DFT results

r2SCAN gives an extra H atom placed interstitially in amorphous In-Ga-Sn-Zn oxide with In:Ga:Sn:Zn = 2:1:1:2 (remark: a learned potential made the glass; not checked against measurements) a standard deviation over sites of the lowest single-hop barrier (charge +1, the proton moves to another O) of 0.23 eV.
HSE06 on r2SCAN geometries gives an O atom (neighbours Ga at 1.86 Å (which has 4 O), Ga at 1.86 Å (3 O), Zn at 2.01 Å (4 O); 2.89 Å from the defect) at an O vacancy holding one H (charge 0; as H on metal; the missing O was bonded to 2 Ga and 1 Zn; nearest metals Ga at 1.8 Å, Ga at 1.8 Å, Ga at 3.5 Å, Zn at 3.6 Å and Zn at 3.6 Å) in amorphous gallium zinc oxide with an atomic Ga:Zn ratio of 1:1 (remark: a learned potential made the glass; this form is never the stable one in HSE06) a net s spin on the atom (in its PAW sphere) of 0.010 electrons and a net p spin on the atom (in its PAW sphere) of 0.063 electrons.
HSE06 on r2SCAN geometries gives an O atom (bonded to 1 In and 2 Ga; 3.02 Å from the defect) at an O vacancy holding one H (charge +1; as H on metal; the missing O was bonded to 2 In and 2 Ga; nearest metals Ga at 2.0 Å, In at 2.0 Å, In at 2.2 Å, Ga at 2.5 Å and Ga at 3.7 Å) in amorphous indium gallium oxide with an atomic In:Ga ratio of 2:1 (remark: such values missed their lab check; a learned potential made the glass) a quadrupole coupling C_Q of ¹⁷O of 3.89 MHz.
LAK on r2SCAN geometries predicts that an O atom (bonded to 2 Ga and 1 Zn; 2.94 Å from the defect) at an O vacancy (charge 0; the missing O was bonded to 2 Ga and 1 Zn; nearest metals Ga at 1.5 Å, Ga at 1.6 Å, Zn at 2.4 Å, Zn at 3.1 Å and Ga at 3.2 Å) in amorphous Ga-Zn oxide (Ga:Zn = 2:1) (remark: such values missed their lab check; a learned potential made the glass) has a quadrupole coupling C_Q of ¹⁷O of 4.41 MHz.
r2SCAN+rVV10 on rev-vdW-DF2 geometries gives an ordered monolayer of the thiol C11H25NS (R-SH → RS* + ½ H2, R = 11-aminoundecyl) on unmodified molybdenum (110) (Γ = 4.77 molecules nm⁻², 1/cell) (remark: this kind of calculation missed its lab check; such changes were mostly too negative) a change in work function on coating of -2.27 eV.
r2SCAN predicts that polar Pca2₁ Hf0.5Zr0.5O2 containing Lu on 6.25% of cation sites together with compensating O-site vacancies on 1.56% of O sites (biaxially strained (-2%) (111) film, single Hf15Zr15Lu2O63 SQS, coherent polarization reversal, O-crossing path through Pbcm (cation planes traversed)) (remark: not checked against measurements) has a switching barrier of 151.0 meV per formula unit, an energy of the reversed state relative to the start, with the dopants left in place of 9.5 meV per formula unit and a spontaneous polarization (half the charge switched along c) of 66.6 μC/cm².
PBEsol ΔSCF on r2SCAN+rVV10 geometries gives a C atom (in CH3AlClO3; bonded to 2 H, O and Al) of the adsorbed product of the step O-AlMeCl* + O3 → O-AlCl(CH2-OOOH)* (earlier: AlMe2Cl monomer binds at O-H and loses Me as CH4) on hydroxylated α-cristobalite SiO2(101) (single silanols, 4.9 OH/nm²) (surface concentration Γ = 0.61 nm⁻²) (remark: its lab check passed, but had no case like this; the product may have lower forms) a core-level C 1s binding energy (from the vacuum level of the adsorbate-free surface, calibrated to one measured line) of 291.10 eV.
r2SCAN gives a Ga atom (bonded to 4 O; 3.24 Å from the defect) at interstitial H (charge +1; as a hydroxyl; nearest metals Ga at 2.4 Å, Zn at 2.6 Å, Zn at 2.7 Å, In at 2.7 Å and Ga at 3.0 Å) in a-In–Ga–Zn–O with cation ratio In:Ga:Zn = 2:1:3 (remark: such values missed their lab check; a learned potential made the glass) a quadrupole coupling C_Q of ⁷¹Ga of -13.5 MHz and a field-gradient asymmetry η of 0.63.
r2SCAN predicts that V (No. 229) (tensile loading in the [111] direction, uniaxial stress state) has a transverse strain (along [1-10], at 7.5% tensile strain) of -3.2 %, a transverse strain (along [1-10], at 10% tensile strain) of -4.2 %, a transverse strain (along [1-10], at 12.5% tensile strain) of -4.9 %, a transverse strain (along [1-10], at 15% tensile strain) of -5.5 %, a transverse strain (along [1-10], at 17.5% tensile strain) of -6.0 % and a transverse strain (along [1-10], at 20% tensile strain) of -6.4 %.
transition-state theory on HSE06-D3(BJ)//r2SCAN+rVV10 gives the reaction O-AlEt2* + H2O → O-AlEt(OH)* + C2H6 (co-reactant's ligand exchange; following O-H* + AlEt3 → O-AlEt2* + C2H6; the grafted Al is bonded to one O and one OH of the surface) on a-Ta2O5 surface, OH coverage 4.7 nm⁻² (1.27 nm² supercell) (remark: r2SCAN+rVV10 missed its lab check on barriers; a lower path may exist; one patch of a glass that a learned potential made) a log10 of the rate of crossing the barrier in s⁻¹ (from the gas at 1 Torr, per free site, 100 °C) of -0.9, a log10 of the rate of crossing the barrier in s⁻¹ (from the gas at 1 Torr, per free site, 200 °C) of -0.2, a log10 of the rate of crossing the barrier in s⁻¹ (from the gas at 1 Torr, per free site, 300 °C) of 0.2, a log10 of the rate of crossing the barrier in s⁻¹ (from the gas at 1 Torr, per free site, 400 °C) of 0.5, a log10 of the rate constant of crossing the barrier in s⁻¹ (from the adsorbed state, 100 °C) of 0.0 and a log10 of the rate constant of crossing the barrier in s⁻¹ (from the adsorbed state, 200 °C) of 2.7.
r2SCAN gives a Zn atom (bonded to 4 O; 1.84 Å from the defect) at an O vacancy (charge +2; the missing O was bonded to 1 In and 3 Zn; nearest metals Zn at 1.8 Å, In at 2.5 Å, Zn at 2.5 Å, Zn at 2.6 Å and In at 3.3 Å) in amorphous indium zinc oxide with an atomic In:Zn ratio of 1:2 (remark: such values missed their lab check; a learned potential made the glass; includes a lasting rearrangement of the glass) a quadrupole coupling C_Q of ⁶⁷Zn of 22.6 MHz and a field-gradient asymmetry η of 0.78.
RPBE + harmonic transition-state theory on rescaled r2SCAN geometries and vibrations gives C diffusing interstitially in Ta2N (No. 162) (C replacing N at rest, the N atom expelled, fastest in-plane direction of (001), 1 bar CH4 + 1 bar H2, ideal dilute solution, no compound phase) (remark: not checked against measurements; the lowest interstitial has a host atom off its site, which may take a high barrier to reach; in the undisturbed crystal it would dissolve less, bind to vacancies more strongly and perhaps move faster; reaching this path from the most stable site may cost more; beyond the dilute limit, so only a formal value) a log10 of the permeability in atoms/(m s) (400 °C) of -2.5 and a log10 of the permeability in atoms/(m s) (800 °C) of 8.7.
RPBE ΔSCF on r2SCAN+rVV10 geometries gives a C atom (bonded to 3 H and C; one of 3 alike) of intact adsorbed AlEt3 on adsorbate-free cubic-phase TaN(100) with structural distortion (surface concentration Γ = 0.65 nm⁻²) (remark: not checked against measurements; the thin slab distorts; the surface is metastable, as it has a lower form; the slab is probably too thin, so it may be 0.4 eV off) a core-level C 1s binding-energy shift (relative to C bonded to 3 H and C in gaseous AlEt3, after adding the adsorbate-free surface's work function) of -1.57 eV.
HISS gives an interstitial H atom next to a Sc atom occupying an Al lattice site (H_i–Sc_Al) in wurtzite AlN (spin magnetic moments of 0 and 1 μB in charge states +1 and 0, respectively, metastable in charge state +1) (remark: one charge is never the lowest (negative U); such values missed their lab check) a vertical emission energy if radiative (electron capture at charge +1) of 0.74 eV, a vertical photoionization energy (electron release from charge 0) of 6.26 eV, a vertical emission energy if radiative (hole capture at charge 0) of 0.36 eV and a vertical photoionization energy (hole release from charge +1) of 5.87 eV.
HSE06 at r2SCAN's lattice gives a Zn vacancy next to a Cl atom occupying a Te lattice site (VZn–ClTe) in ZnTe (No. 216) (q = -1, C3v) a mean distance from Cl to 3 Zn neighbours (for the defect's Cl, 64-site cell, one k-point) of 2.562 Å.
ωB97M-V/SMD//B3LYP-D4 predicts that H3PO4-mediated Si–N bond hydrolysis in Si(OH)3–NHSi(CH3)3 (SiCN cluster model) in water (associative attack at 1 molar etchant, with 3 more water molecules included explicitly) (remark: this method missed its lab check) has an electronic energy of the product complex relative to the separated reactants of -132.3 kJ/mol.
r2SCAN predicts that an O atom (bonded to 2 In and 1 Ga; 2.64 Å from the defect) at interstitial H (charge +1; as a hydroxyl; nearest metals Ga at 2.5 Å, Ga at 2.7 Å, Ga at 2.7 Å, In at 2.7 Å and Ga at 3.3 Å) in amorphous indium gallium oxide with an atomic In:Ga ratio of 1:2 (remark: such values missed their lab check; a learned potential made the glass) has a quadrupole coupling C_Q of ¹⁷O of 5.75 MHz and a field-gradient asymmetry η of 0.25.
r2SCAN ΔSCF on r2SCAN+rVV10 geometries predicts that a surface Pt atom (bonded to 9 Pt, and to Cl of the adsorbate; level with the adsorbate-free surface's top heavy atom; one of 3 alike) beside the adsorbed product of the step SiCl4 → SiCl3* + Cl* on Pt(111) (clean surface) (surface concentration Γ = 0.94 nm⁻²) (remark: its lab check passed, but had no case like this; the program warned about the relaxation's electronic state; the product may have lower forms) has a core-level Pt 4f7/2 binding energy (from the Fermi level, calibrated to one measured line) of 70.95 eV, a core-level Pt 4f7/2 binding-energy shift (relative to the substrate's own line) of -0.11 eV, an initial-state part of the Pt 4f7/2 shift (relative to the substrate's own line) of -0.23 eV and a final-state (screening) part of the Pt 4f7/2 shift (relative to the substrate's own line) of 0.12 eV.
r2SCAN predicts that a C antisite on the Si site next to an Al atom occupying a Si lattice site (CSi–AlSi) in 4H-SiC (No. 186) (4H host, defect of charge -1 at the Si site having 4 C atoms between 1.88 and 1.89 Å away) (remark: such values missed their lab check) has an initial-state C 1s binding-energy shift from the perfect crystal (one atom 3.4 Å from the defect's centre) of -1.01 eV, an initial-state Si 2p binding-energy shift from the perfect crystal (mean over 2 atoms 3.5 Å from the defect's centre) of -0.49 eV, an initial-state Si 2p binding-energy shift from the perfect crystal (mean over 2 atoms 4.0 Å from the defect's centre) of -0.27 eV, an initial-state Si 2p binding-energy shift from the perfect crystal (mean over 2 atoms 4.1 Å from the defect's centre) of -0.50 eV and an initial-state Si 2p binding-energy shift from the perfect crystal (one atom 4.5 Å from the defect's centre) of -0.30 eV.
HSE06 ΔSCF on r2SCAN+rVV10 geometries predicts that a surface In atom (bonded to 5 O, and to N of the adsorbate; 1.2 Å below the adsorbate-free surface's top heavy atom) beside intact adsorbed pyridine on pristine bixbyite-type In2O3(111) (surface concentration Γ = 0.56 nm⁻²) has a core-level In 3d5/2 binding-energy shift (relative to the substrate's own line) of 0.23 eV.
r2SCAN molecular dynamics predicts that the recoil ejection of HfCl2 from the surface of monoclinic HfO2(-111), initially bare, with O replaced by 2 Cl at 5.3 per nm² (Hf at z_top − 5.73 Å (z_top = highest atom), HfCl2 kicked as one unit along the outward normal with its shared ligands, bonded to the surface via 4 Hf-O and 2 Cl-Hf, A = 1.31 nm², T = 0 K, 19.99 eV recoil, single trajectory, fragment = kicked atoms + ligands that went with them − any that came off) (remark: may be off, as the trajectory didn't conserve energy well) has a greatest force pulling the departing fragment back of 7.28 eV/Å and a rise of the departing fragment at the greatest force of 0.73 Å.
r2SCAN+rVV10 predicts that h-BN-like Al0.67Sc0.33N with 16.7% Y substitution on the cation sublattice, layers constrained to be planar (epitaxially strained to the (0001) plane of the wurtzite phase at +1% biaxial strain, single Al24Sc16Y8N48 SQS) has a volume per cation site of 23.53 Å³, a c/a ratio of 1.337 and a mean in-plane stress (positive if tensile) of -11.5 GPa.
r2SCAN+rVV10 gives hydroxylated bixbyite Y2O3(111) (3.1 bridging OH/nm²) after adsorption of 3.1 HCl/nm² (1.94 nm² supercell) (remark: a rebuilt layer, which a real surface needn't reach; from a provisional projection) a mean Cl-Y ICOHP (added Cl bonded to 3 Y) of -2.02 eV and a mean Cl-Y bond order ICOBI (added Cl bonded to 3 Y) of 0.29.
ωB97M-V//ωB97X-D3(BJ) predicts that the gas-phase dissociation La(SiMe3)Cl2 → LaCl2 + SiMe3 (remark: not checked against measurements) has a bond dissociation energy at 0 K of 2.46 eV.